gaseous Zr(NMe2)2(OH)2 was studied in PBE0-D3(BJ), where its interatomic distance between the central zirconium atom and the nitrogen atom of the ligand equals 2.044 angstrom, its interatomic distance between the central zirconium atom and the oxygen atom of the ligand equals 1.946 angstrom, its IAO partial charge of the central Zr atom equals 1.56 e and its net atomic charge of the central zirconium atom by Bader partitioning equals 2.54 e.
Within PBEsol at r²SCAN's lattice, the oxygen interstitial next to gold on a lattice site (O_i–Au_Si) in Si-I (charge 0, Cs symmetry) is found to have a ⟨d(O–Si)⟩ (defect O, 2 neighbors, 64-site cell, 1 k-point) of 1.642 angstrom.
Within r²SCAN-D4//PBE0-D3(BJ), the gas-phase reaction Al(CH3CH(CH2)CH3)2(dmap) → AlH(CH3CH(CH2)CH3)(dmap) + CH3C(CH2)CH3 (dmap: 1-dimethylamino-2-propoxide) (remark: the same calculation in ωB97M-V missed its lab check) is found to have an enthalpy of reaction at 298 K of 102.7 kJ/mol.
The band of the bend of OH bonded to Si (mixed with the Si-O stretch of OH bonded to Si; the lower in wavenumber of 2 such; 3 modes per cell) at the reacting site before the step O-H* + SiH3(NiPr2) → O-SiH3* + HNiPr2 on SiO2(101) (α-cristobalite, 4.9 single silanols/nm²) (1.6 nm² cell) was studied in r²SCAN+rVV10, where its proportion of the band due to the named motion equals 64 %.
An O atom (bonded to 2 In, 1 Ga and 1 Zn; 3.49 Å from the defect) at an O vacancy (charge +2; the missing O was bonded to 2 Ga and 1 Zn; nearest metals Zn at 2.0 Å, Ga at 2.2 Å, Ga at 2.3 Å, Ga at 2.5 Å and Ga at 3.3 Å) in a-In–Ga–Zn–O with cation ratio In:Ga:Zn = 2:1:1 was studied in r2SCAN (remark: such values missed their lab check; a learned potential made the glass), where its oxygen-17 quadrupolar coupling C_Q equals 2.26 MHz and its ηQ equals 0.45.
A Ga atom (bonded to 4 O at 1.82 to 1.93 Å) in a-GaZnO (Ga:Zn = 2:1) (defect-free, quenched sample 1) was studied in r2SCAN (remark: such values missed their lab check; a learned potential made the glass; the sign means little, as η is near 1), where its nuclear quadrupole coupling constant C_Q of ⁷¹Ga equals 22.5 MHz and its ηQ equals 0.92.
the surface reaction H2(ads) + F(ads) → HF(ads) + H(ads) on Si-terminated PtSi(011) (b < a < c setting) was studied in rev-vdW-DF2 (remark: not checked against measurements), where its reaction energy with each species adsorbed separately equals 0.98 eV.
epitaxial Pd strained to the in-plane lattice of Ta(110) (3 monolayers) was studied in r²SCAN+rVV10, where its work function Φ equals 5.00 eV, its shortest distance between the first layer and substrate Ta atoms equals 2.66 angstrom, its Bader atomic charge averaged over the first layer equals -0.45 e, its unsigned Hirshfeld spin moment per atom in the outermost layer equals 0.31 Bohr magnetons and its first moment of the top layer's d-projected DOS relative to EF equals -1.60 eV.
Within LDA, monoclinic Hf0.5Zr0.5O2, space group P21/c, doped with lanthanum (6.25% of cation sites) and containing 1.56% compensating oxygen vacancies (clamped to the polar phase's (111) plane at 0% biaxial strain, in its own lowest orientation, one quasi-random Hf15Zr15La2O63 cell) (remark: not checked against measurements; the monoclinic phase is strongly distorted) is found to have a calculated energy band gap (counting any defect levels) of 3.40 eV.
Within r²SCAN on r²SCAN+rVV10 geometries, a C atom (in C2H5S; bonded to 2 H, C and S) of the adsorbed product of the step OH* + EtSH → SEt* + H2O on hydroxylated monoclinic HfO2(-111) surface (2.3 terminal OH/nm², 2.3 bridging OH/nm²) (coverage 0.76 per nm²) (remark: the product may have lower forms) is found to have a Bader charge on C in the ground state of -0.08 e, an atoms-in-molecules (AIM) charge on C with the core vacancy present and its charge counted of -1.09 e and a Bader electron gain ΔN of the adsorbate in response to core ionization (overestimates the transferred charge) of 0.24.
Within HSE06+D3(BJ)//r²SCAN+rVV10, Co_4 on single-layer WS2 (lowest form found, unreacted with the surface) (remark: the same calculation in r2SCAN+rVV10 missed its lab check) is found to have an average adatom–adatom binding energy per atom of the cluster, isolated-adatom reference (positive = attractive) of 0.61 eV and an Eb/n relative to isolated gas-phase atoms (positive = bound) of 1.82 eV.
an unsupported 6-cation-layer ZrO2 (-111) slab cleaved from the monoclinic P21/c phase (bare, doped with 2 Y for Zr and 1 O vacancy per 44 Å² cell, dopants in the outermost cation layer) was studied in r²SCAN+rVV10 (remark: not checked against measurements; the k-mesh can miss a band edge), where its ionisation energy I for the face near the dopant sites equals 5.80 eV, its IE (face away from the dopants) equals 6.85 eV, its χ (dopant-side surface) equals 1.92 eV, its electron affinity χ on the far side of the film equals 2.96 eV and its calculated energy band gap (counting any surface states) equals 3.89 eV.
A surface W atom (bonded to H and 10 W; level with the adsorbate-free surface's top heavy atom; one of 2 alike) beside reacted PhSH (split into C6H5S (on W) and H (on W)) on uncovered (110) face of tungsten (coverage 0.88 per nm²) was studied in r²SCAN ΔSCF on r²SCAN+rVV10 geometries (remark: its lab check passed, but had no case like this; other products may be lower), where its BE(W 4f7/2) relative to the Fermi edge with single-line experimental calibration equals 31.16 eV, its XPS chemical shift of W 4f7/2 from the substrate component equals -0.23 eV, its ΔBE_initial(W 4f7/2) vs. substrate peak equals -0.11 eV and its final-state component of the W 4f7/2 CLS (referenced to the substrate line) equals -0.12 eV.
Al_Ga+H near the a-SiO2/a-InGaZnO4 interface (model 2) (2.3 Å into the amorphous InGaZnO4 from interface 1) was studied in HSE06 (remark: one site in one model), where its net magnetic moment (spin only) in charge state +1 equals 0.00 Bohr magnetons.
Within rev-vdW-DF2, CH2CCC on the (0001) surface of ruthenium is found to have a nearest surface Ru distance from adsorbate C of 2.00 angstrom, a longest carbon-carbon bond length in the adsorbate of 1.44 angstrom and a longest carbon-hydrogen bond length in the adsorbate of 1.10 angstrom.
Within LAK, Cd3Y in Fm-3m (r2SCAN structure) is found to have a Sharvin conductance per unit area through the (001) plane of 0.445 ×10¹⁵ S/m², a Sharvin conductance per unit area through the (110) plane of 0.475 ×10¹⁵ S/m² and a Sharvin conductance per unit area through the (111) plane of 0.511 ×10¹⁵ S/m².
CH2CC(ads) → CH2(ads) + C2(ads) on C49-TiSi2(021) (Si termination, a < c < b) was studied in rev-vdW-DF2 (remark: not checked against measurements), where its reaction energy with each species adsorbed separately equals 0.29 eV.
Within rev-vdW-DF2//r²SCAN+rVV10, atomic O on adsorbate-free rutile TiO2(110) (coverage 0.87 per nm²) (remark: not checked against measurements; depends on the slab's thickness) is found to have an adsorption energy, negative when adsorption is favourable of -2.28 eV and an Ead referenced to 0.5 O2 of 0.80 eV.
The Si primary knock-on atom (PKA) in SiC in P63mc (4H polytype, on one of the polytype's inequivalent sites, bonded to 4 C, 192-atom cell at 0 K, kicked along [0.83 -1 0.17 -0.06], 51° from pointing at a bonded neighbour, on a line that passes 0.6 Å from the C atom 3.6 Å ahead) was studied in r²SCAN molecular dynamics, where its peak kinetic energy of the most energetic secondary recoil for a primary recoil of 35.7 eV equals 5.2 eV, its peak kinetic energy of the most energetic secondary recoil for a primary recoil of 42.8 eV equals 8.4 eV, its peak kinetic energy of the most energetic secondary recoil for a primary recoil of 46.9 eV equals 10.4 eV and its peak kinetic energy of the most energetic secondary recoil for a primary recoil of 51.4 eV equals 12.9 eV.
The carbon interstitial (C_i) in zincblende SiGe in F-43m (an ordered alloy, charge 0, C2v symmetry) was studied in PBEsol at r²SCAN's lattice, where its ⟨d(C–Si)⟩ (defect C, 2 neighbors, 64-site cell, 1 k-point) equals 1.792 angstrom.
gaseous SnEt (name: ethyltin) was studied in binary-encounter-Bethe (BEB) theory on Hartree-Fock orbitals with an ωB97M-V threshold (remark: not checked against measurements), where its total electron-impact ionization cross section at 50 eV equals 10.7 Å², its total electron-impact ionization cross section at 70 eV equals 10.6 Å², its total electron-impact ionization cross section at 100 eV equals 9.83 Å², its total electron-impact ionization cross section at 200 eV equals 7.28 Å², its total electron-impact ionization cross section at 500 eV equals 4.06 Å² and its total electron-impact ionization cross section at 1000 eV equals 2.41 Å².
Within ωB97M(2)//PBE0-D3(BJ), the gas-phase reaction SiMe3Cl → SiMe2Cl + Me is found to have a bond dissociation enthalpy, ΔH_298 of 396.3 kJ/mol.
the isolated neutral Pd–Pb diatomic system (lowest electronic state found, relative to the separate atoms) was studied in scalar-relativistic Hartree-Fock (remark: not checked against measurements; lacks spin-orbit coupling, which matters here), where its two-body interaction energy at 2 Å separation equals 3.427 eV, its two-body interaction energy at 2.2 Å separation equals 0.846 eV and its two-body interaction energy at 2.4 Å separation equals -0.108 eV.
Within B2GP-PLYP-D3(BJ)//ωB97X-D3(BJ), the gas-phase dissociative electron attachment e⁻ + Rh(NMe2)2 → Rh(NMe2)⁻ + NMe2 (remark: not checked against measurements) is found to have a thermochemical threshold at 0 K of 2.31 eV.
Within rev-vdW-DF2//r²SCAN+rVV10, O3 adsorbed on bare β-Ga2O3(010) (coverage 0.73 per nm², intact) (remark: its spin isn't that in which it was relaxed; the program warned about an electronic state; the gap nearly closes, so it's sensitive to the cell and method; the surface is metastable, as it has a lower form) is found to have an adsorption energy, negative when adsorption is favourable of -1.69 eV.
Within r²SCAN+rVV10, wurtzite GaN with Sc on 58.3% of the cation sites (stress-free, one quasi-random Sc28Ga20N48 cell, uniform polarization reversal through the layered hexagonal structure) is found to have a Psp (half the switching charge along c) of 74.6 μC cm⁻², an average relative displacement of anions and cations on polarization reversal of 0.725 angstrom and an effective anion charge averaged over the switching path of -3.26 e.
Within r2SCAN, an extra Zn atom in hydrogenated amorphous silicon carbide (SiC:H) with 42% H (charge 0, mean over cells' lowest sites) (remark: the glass is a bond-switching model) is found to have a N↑ − N↓ of 0 Bohr magnetons.
IrCl(CO)3* + AlH3* → Ir(CO)3* + AlH3Cl* on Ir(111) was studied in r²SCAN+rVV10//rev-vdW-DF2 (remark: the same calculation in rev-vdW-DF2 missed its lab check; a bond is so stretched that an adsorbate may be little more than its pieces; the barrier may be far too high, as the path may not begin at the reactant's lowest pose; no saddle, as the path falls straight to the products), where its activation energy along the proposed path, from separately adsorbed reactants equals 0.78 eV.
gaseous SiCl(OH)2 (name: chlorodihydroxosilicon) was studied in binary-encounter-Bethe (BEB) theory on Hartree-Fock orbitals with an ωB97M-V threshold (remark: not checked against measurements), where its total electron-impact ionization cross section at 10 eV equals 0.168 Å², its total electron-impact ionization cross section at 12 eV equals 0.382 Å², its total electron-impact ionization cross section at 15 eV equals 1.03 Å², its total electron-impact ionization cross section at 20 eV equals 2.84 Å², its total electron-impact ionization cross section at 30 eV equals 5.72 Å² and its total electron-impact ionization cross section at 50 eV equals 8.28 Å².
Re2Hf in P63/mmc (r2SCAN structure) was studied in HSE06 + Boltzmann transport with a constant mean free path (remark: the same calculation in r2SCAN missed its lab check), where its initial slope dρ_H/dB of the ordinary Hall resistivity for B ∥ a at 295 K (negative if electron-like) equals -1.31 ×10⁻¹⁰ m³/C, its normal Hall coefficient at 295 K in a weak magnetic field parallel to c (negative for n-type conduction) equals 4.05 ×10⁻¹⁰ m³/C and its direction-averaged ordinary low-field Hall coefficient RH at 295 K (negative for electrons) equals 0.477 ×10⁻¹⁰ m³/C.
the isolated neutral Al–Ti diatomic system (lowest electronic state found, head-on collision, by centre-of-mass energy) was studied in scalar-relativistic MP2 (remark: not checked against measurements), where its classical turning point at 3000 eV equals 0.2737 angstrom.
Within r2SCAN, copper on the gallium site (Cu_Ga) in CuAu-type GaInAs2 (an ordered alloy, in its lowest form at each charge) (remark: not checked against measurements) is found to have a lowest eigenvalue of the elastic dipole tensor in charge state -2, with the Fermi level at the VBM (positive for lattice expansion) of -3.5 eV, a median eigenvalue of Pij for q = -2 and EF = Ev (positive = lattice expansion) of -3.5 eV and a maximum principal elastic dipole, charge -2, EF − E_VBM = 0 (positive for expansion) of 1.1 eV.